DFT results

| crystal | system | functional | mean Bader charge of Co [e] | mean Bader charge of Hf [e] | mean Bader charge of O [e] |
|---|---|---|---|---|---|
| polar orthorhombic (Pca21) HfO2 with Co on 3.12% of the cation sites and compensating vacancies on 1.56% of the O sites | stress-free, one quasi-random Hf31CoO63 cell | r²SCAN+rVV10 | 1.36 | 2.73 | -1.36 |